Simulation summary

Task: estimate the r2SCAN result for SrCuZnGa2 [I-4m2].
Answer: E_f -0.4 eV/atom

Q: What does LAK give for LiBaGaSb₂ [#119] (remark: doubtful: it includes the strain energy of another functional's geometry)?
A: The E_f is -0.7 eV/atom.

Q: What does PET-OMat-S (machine-learned potential) give for GaAl₂As₃ [#20]?
A: The E_f is -0.4 eV/atom.

Task: estimate the r2SCAN result for ZnAl₂Se₄ [#121].
Answer: E_f -1.0 eV/atom

Q: What does SCAN+rVV10 give for Mg₂PbSnS₄ [#25] (remark: doubtful: it includes the strain energy of another functional's geometry)?
A: The E_f is -1.1 eV/atom.

Task: estimate the HSE06 result for Rb₃CrO₃F₃ [#146].
Answer: E_f -2.2 eV/atom

Task: estimate the LDA result for AgGa₂AsTe₂ [#119].
Answer: E_f -0.2 eV/atom

Q: What does LDA give for In₇P₃Bi₂Sb₂ [#160] (remark: doubtful: it includes the strain energy of another functional's geometry)?
A: The E_f is 0.0 eV/atom.

Q: What does SCAN give for BaLaNi₂As₂ [#164] (remark: doubtful: it includes the strain energy of another functional's geometry)?
A: The E_f is -1.0 eV/atom.

Task: estimate the LDA result for MgK₂ZnH₅F [#107].
Answer: E_f -0.9 eV/atom

Q: What does r2SCAN give for In4AlAs5 [Imm2]?
A: The E_f is -0.4 eV/atom.

Q: What does r2SCAN give for Sc₆As₂PSe₃ [#12]?
A: The E_f is -1.8 eV/atom.

Q: What does HSE06 give for BaCd₂CuO₄ [#38]?
A: The E_f is -1.1 eV/atom.

Task: estimate the LDA result for CaZnP [#12].
Answer: E_f -0.8 eV/atom

Q: What does r2SCAN give for TiRhCuPb [#216]?
A: The E_f is -0.2 eV/atom.

Task: estimate the LDA result for VAl [#63] (remark: doubtful: it includes the strain energy of another functional's geometry).
Answer: E_f -0.1 eV/atom

Task: estimate the HSE06 result for ScWB₂ [#38] (remark: doubtful: it includes the strain energy of another functional's geometry).
Answer: E_f -0.6 eV/atom

Q: What does r2SCAN give for BaRuFeS6 [P-6m2]?
A: The E_f is -0.7 eV/atom.

Q: What does WC give for Cs₂CdCl₂Br₂ [#139]?
A: The E_f is -1.8 eV/atom.

Task: estimate the GAM result for BaCuInSn₂ [#44].
Answer: E_f -0.1 eV/atom

Q: What does MACE-MPA-0 (machine-learned potential) give for Nb₅Pd [#65]?
A: The E_f is -0.1 eV/atom.

Q: What does OFR2 give for AgHg₂AlTe₄ [#121]?
A: The E_f is -0.3 eV/atom.

Q: What does vdW-DF-cx give for VCu₂Zn [#123] (remark: doubtful: it includes the strain energy of another functional's geometry)?
A: The E_f is 0.0 eV/atom.

Q: What does PET-OMat-S (machine-learned potential) give for ordered PtAl₀.₂₅Ga₀.₇₅ [#229]?
A: The E_f is -0.6 eV/atom.

Task: estimate the PBEsol result for Sc2Cu3Zn [P-3m1].
Answer: E_f -0.2 eV/atom

Task: estimate the optB88-vdW result for Ti2Sn3S10 [P-3m1] (remark: doubtful: it includes the strain energy of another functional's geometry).
Answer: E_f -0.9 eV/atom

Task: estimate the PBEsol result for LiCdSb [#216].
Answer: E_f -0.4 eV/atom

Q: What does PBEsol give for MgZnCdSnSe₄ [#82]?
A: The E_f is -0.6 eV/atom.

Q: What does LDA give for GeSb₂S₄ [#166]?
A: The E_f is -0.3 eV/atom.

Q: What does rev-vdW-DF2 give for Gd2S3-type Sc₂O₃ (remark: doubtful: it includes the strain energy of another functional's geometry)?
A: The E_f is -3.7 eV/atom.
Measurements on Sc2O3 (Ia-3) find a formation enthalpy of -1905 kJ/mol.

Q: What does PET-OMAD-S (machine-learned potential) give for Nb₃Mo₅ [#229]?
A: The E_f is -0.1 eV/atom.

Q: What does r2SCAN give for Ac₄Se₃SCl₄ [#215]?
A: The E_f is -2.6 eV/atom.